At the PBEsol on r2SCAN geometries level, the oxygen recoil atom in Si2N2O (sinoite structure, c < b < a, PKA bonded to 2 Si, 200-atom supercell, 0 K, recoil along [-0.39 1 -0.21], 48° from the direction to a bonded neighbor, impact parameter 0.6 Å with the N atom 2.6 Å ahead, single trajectory, PKA energy 22.6 eV) (remark: not checked against measurements) shows a stored energy of the relaxed damage of 8.67 eV. At the r²SCAN level, the point defect P_i in orthorhombic RhSi (Pnma) (competing low-energy geometry, P_Si plus the kicked-out Si in an off-lattice position, P coordination: 6 Rh + 2 Si, d(P–nearest ideal Si site) = 0.07 Å) shows a P vibrational energy ħω (lowest of three modes, frozen host lattice) of 35 meV, an energy quantum of the second-highest of the three localised phosphorus vibrations with the host held fixed of 40 meV and a highest of the three localised-mode energies of phosphorus (frozen host) of 44 meV. According to DD-PBE0 on HSE06 geometries, N on O's site next to N on O's site in ZrSiO4 (I41/amd) (charge +1, spin 1/2, about C1 symmetry, nucleus: O with 1 Si at 1.62 Å and 2 Zr at 2.09 to 2.42 Å, 2.64 Å from the atom with the most spin) (remark: a lower, rearranged state exists) has a Fermi contact hyperfine coupling a_iso of ¹⁷O of 0.73 MHz, a ¹⁷O dipolar hyperfine coupling T (A∥ = a_iso + 2T) of -4.80 MHz, a ¹⁷O quadrupole coupling constant of -3.09 MHz and a N↑ − N↓ in the atom's Voronoi cell of 0.026 electrons. At the r²SCAN level, Zn2SnO4 (P4122) with Ti at 3.1×10²¹ cm⁻³ on 12.5% of Zn sites (neutral impurity under periodic boundary conditions, site surrounded by 6 O, cell held at the undoped r2SCAN lattice, without spin-orbit coupling) (remark: the same calculation in HSE06 missed its lab check) shows a theoretical band gap change of the undoped host at the same electron concentration in a jellium background of -0.042 eV, a shift of the absorption edge to higher energy in the dopant-free host with the same number of extra electrons in jellium of 1.892 eV, a m*_opt (undoped host + jellium, same electron concentration) of 0.585 mₑ and an unscreened Drude plasma energy with the dopants replaced by jellium at the same free-electron density of 2.70 eV. According to GGA-PBEsol, perovskite (SrTiO3)_8 containing 2 Sr-site Na and 2 Ti-site Nb (one SQS supercell relaxed to zero stress, P1 symmetry, pseudocubic a ≤ b ≤ c) (remark: the same calculation in r2SCAN+rVV10 missed its lab check; functionals give different space groups; the cell is polar, so this may be a frozen ferroelectric's response; omits the quantum motion that keeps real SrTiO3 non-polar) has a soft-mode wavenumber along a of 32 cm^-1, a frequency of the soft mode polarized along b of 88 cm^-1, a soft-mode frequency along the c axis of 32 cm^-1, a fractional soft-mode contribution to ε_ion along a of 0.29, a proportion of the ionic dielectric response along b arising from the soft phonon of 0.12 and a soft-mode share of the c-axis lattice permittivity of 0.27. At the PBEsol ΔSCF on r2SCAN+rVV10 geometries level, an O atom (in C3H7O; bonded to C, and to Si of the surface) of reacted AlMe2(OiPr) (split into Al (on N), 2 × CH3 (on Si) and C3H7O (on Si)) on bare β-Si3N4 (0001) surface (areal coverage of 0.67 per square nanometer) (remark: not checked against measurements; the surface is metastable, as it has a lower form; other products may be lower) shows a BE(O 1s) − BE(O 1s of O bonded to C and Al in AlMe2(OiPr) gas) of 0.63 eV. At the r2SCAN on r2SCAN+rVV10 geometries level, a C atom (bonded to O and 2 C; one of 2 alike) of intact adsorbed acetylacetone (enol) on clean (1-102)-oriented α-Al2O3 surface (areal coverage of 0.82 per square nanometer) (remark: at best metastable, as a reacted form is lower; less sure, as electrons probably drifted into a level that the hole pulls down) shows a Bader atomic charge q(C) in the core-hole final state, hole charge counted of -0.53 e and an increase in the adsorbate's Bader electron population with the core hole (an overestimate of the charge transfer) of 0.34. At the ωB97X-D3(BJ) level, the homogeneous gas-phase silylation step IrCl3 + SiHCl3 → Ir(SiCl3)Cl2 + HCl shows a distance between the Ir and Cl atoms of the reacting bond in the first reactant of 2.18 Å, a first-reactant Mayer bond order for the Ir–Cl bond that undergoes reaction of 1.14, a Hirshfeld stockholder charge of the first reactant's iridium atom of 0.28 e, a length of the reacting H–Si bond in the second reactant of 1.47 Å and a MBO(H–Si) for the reacting bond in the second reactant of 0.94. At the BEEF-vdW on rev-vdW-DF2 geometries level, an ordered monolayer of the phosphonic acid C6H7O3P (R-PO(OH)2 → RPO3H* + ½ H2, R = phenyl) on bare Nb(110) (remark: this kind of calculation missed its lab check; at one density or more, a packing that reacted further is lower, so the layer may not last; at one density or more, a ring has leant over, and binds through its carbons; at one density or more, a proton has passed between the heads, so the equation gives their average form) shows a grafting density giving the lowest per-molecule energy (of 3.72, 4.34 and 5.21) of 4.34 molecules/nm². According to r2SCAN-D4//ωB97X-D3(BJ), gaseous MgCp(NEt2) (name: (cyclopentadienyl)(diethylamido)magnesium) (remark: not checked against measurements) has a VIE of 6.76 eV and an adiabatic ionization energy (AIE) of 6.55 eV. According to HSE06 on r2SCAN geometries, a Zn atom (bonded to 4 O at 1.94 to 2.05 Å) in amorphous In-Zn-O with In:Zn = 1:3 (defect-free quenched configuration #7) (remark: such values missed their lab check; a learned potential made the glass; the sign means little, as η is near 1) has a C_Q (e²qQ/h) of ⁶⁷Zn of -16.4 MHz. According to B3LYP-D4/C-PCM, the second transition state in the aqueous cleavage of the Ti-O bond of Ti(OH)3-OTi(OH)3 (a cluster model of TiO2) by acetic acid (3 further explicit waters, etchant at 1 mol/L, a path on which the metal first binds the new group; at this point: H transfer) has a d(Ti–O) for the bond to the leaving group of 2.092 Å and an absolute value of the imaginary frequency of 830 cm^-1. At the HSE06 on r2SCAN geometries level, wurtzite CdSe (P63mc) with Al on 6.25% of the Cd sites (1.1×10²¹ cm⁻³) (periodic array of neutral dopants, at the undoped r2SCAN+rVV10 lattice, no spin-orbit coupling) (remark: this method missed its lab check) shows a Drude effective mass in the c direction of the dopant-free host with the same number of electrons in rigid bands of 0.422 mₑ and an optical effective mass perpendicular to the c axis (undoped host, rigid bands, same electron concentration) of 0.454 mₑ. According to r²SCAN, an O atom (bonded to 3 Zn; 3.77 Å from the defect) at interstitial H (charge -1; as H on metal; nearest metals Zn at 1.6 Å, Ga at 1.8 Å, Ga at 2.9 Å, Zn at 3.1 Å and Zn at 3.2 Å) in amorphous Ga-Zn oxide (Ga:Zn = 2:1) (remark: such values missed their lab check; a learned potential made the glass; usually not the lowest form at this charge) has a C_Q(¹⁷O) of 5.49 MHz and a quadrupolar asymmetry parameter η_Q of 0.43. At the HSE06 on r2SCAN geometries level, a Ga atom (neighbours O at 1.83, 1.86 and 1.92 Å; H at 1.59 Å; nearest metal Zn at 3.02 Å; 1.59 Å from the defect) at an O vacancy holding one H (charge 0; as H on metal; the missing O was bonded to 2 Ga and 2 Zn; nearest metals Ga at 1.8 Å, Ga at 2.1 Å, Zn at 2.5 Å, Zn at 2.9 Å and Zn at 2.9 Å) in amorphous multicomponent oxide with In, Ga and Zn cations in a mole ratio of 1:3:6 (remark: a learned potential made the glass; this form is never the stable one in HSE06) shows a local s spin magnetization inside the PAW sphere of 0.011 electrons, a spin-up minus spin-down p occupancy of the atom's PAW sphere of 0.014 electrons and a l = 2 spin population in the atom's PAW augmentation sphere of 0.002 electrons. According to r2SCAN+rVV10, the GaN(0001) slab with F at three per four uppermost Ga atoms, after 1.0 N per nm² were each swapped for 3 F (in-plane supercell area: 1.05 nm2) (remark: a rebuilt layer, which a real surface needn't reach; the polar slab has an unscreened field) has a mean Bader charge per added fluorine atom bonded to 2 Ga of -0.76 e and a mean F-Ga bond distance for added F coordinated to 2 Ga of 2.028 Å.